DFT results

- filled skutterudite ThRu₄P₁₂: r2SCAN meta-GGA electrons per atom (filled shells, P 3p) 3.3, band centre from the valence band top (filled shells, P 3p) -4.73 eV
- C₁₄H₂₀O₃S (No. 5): r2SCAN+rVV10 formation energy -0.20 eV/atom